First-principles data

At the ωB97M-V//ωB97X-D3(BJ) level, gaseous IrCp(CNMe) (name: (cyclopentadienyl)(methyl isocyanide)iridium) shows a proportion of Ir 5d character in the extra electron's orbital in the optimised anion structure of 40 %, a proportion of C 2p character in the extra electron's orbital in the optimised anion structure of 30 %, a proportion of Ir 6s character in the extra electron's orbital in the optimised anion structure of 16 %, a proportion of N 2p character in the extra electron's orbital in the optimised anion structure of 8 %, a residual weight of the relaxed anion's extra-electron orbital after projecting out the occupied free-atom shells of 4 % and an RMS orbital radius of the additional electron in the relaxed negative ion of 2.0 Å. At the ωB97M-V//ωB97X-D3(BJ) level, gaseous IrHCl3 (name: trichlorohydridoiridium) shows a proportion of Ir 5d character in the extra electron's orbital in the optimised anion structure of 66 %, a proportion of Cl 3p character in the extra electron's orbital in the optimised anion structure of 33 % and an RMS orbital radius of the additional electron in the relaxed negative ion of 1.8 Å. According to ωB97M-V//ωB97X-D3(BJ), gaseous IrCp(C2Me2) (name: (2-butyne)(cyclopentadienyl)iridium) has a proportion of Ir 5d character in the extra electron's orbital in the optimised anion structure of 55 %, a proportion of C 2p character in the extra electron's orbital in the optimised anion structure of 39 % and an RMS orbital radius of the additional electron in the relaxed negative ion of 2.0 Å. According to ωB97M-V//ωB97X-D3(BJ), gaseous IrCp(NCMe) (name: (acetonitrile)(cyclopentadienyl)iridium) has a proportion of Ir 5d character in the extra electron's orbital in the optimised anion structure of 50 %, a proportion of C 2p character in the extra electron's orbital in the optimised anion structure of 45 % and an RMS orbital radius of the additional electron in the relaxed negative ion of 2.1 Å. According to ωB97M-V//ωB97X-D3(BJ), gaseous IrF2Cl (name: chlorodifluoroiridium) (remark: a ground state's spin is unsure) has a proportion of Ir 5d character in the extra electron's orbital in the optimised anion structure of 74 %, a proportion of F 2p character in the extra electron's orbital in the optimised anion structure of 15 %, a proportion of Cl 3p character in the extra electron's orbital in the optimised anion structure of 10 % and an RMS orbital radius of the additional electron in the relaxed negative ion of 1.4 Å. According to ωB97M-V//ωB97X-D3(BJ), gaseous Ir(C5Me5)(C2H4) (name: (ethylene)(pentamethylcyclopentadienyl)iridium) has a proportion of Ir 5d character in the extra electron's orbital in the optimised anion structure of 52 %, a proportion of C 2p character in the extra electron's orbital in the optimised anion structure of 33 %, a proportion of H 1s character in the extra electron's orbital in the optimised anion structure of 8 % and an RMS orbital radius of the additional electron in the relaxed negative ion of 1.9 Å. According to ωB97M-V//ωB97X-D3(BJ), gaseous IrH(PF3) (name: hydrido(trifluorophosphine)iridium) has a proportion of Ir 5d character in the extra electron's orbital in the optimised anion structure of 48 %, a proportion of Ir 6s character in the extra electron's orbital in the optimised anion structure of 47 % and an RMS orbital radius of the additional electron in the relaxed negative ion of 1.6 Å.